First-principles data

Calculations on CuZnAuSiTe$_4$ in I$\bar{4}$, no. 82 (temperature: 300, bands: hse06, carriers: electrons, doping: 19) with perturbation theory (r²SCAN) yield a high-frequency dielectric constant ε$_∞$ used in the AMSET calculation of 12.5. Calculations on CuAuB$_2$Se$_4$ in I$\bar{4}$, no. 82 with HSE yield a computed smallest direct band-gap energy E$_g$,dir of 2.47 eV. Calculations on Cu5AgBe3Al in P4mm with r²SCAN yield a density ρ of 7.11 g/cm3, an energy relative to competing phases of 66 meV/atom, an atomization energy per atom of 3.82 eV per atom and a Fermi-level density of states of 0.22 per eV per atom. With GGA-PBEsol, we obtain for MgIr$_2$Sn$_2$ in Pmmn, no. 59 an electrical resistivity at 300 K of 24.2 μΩ-cm.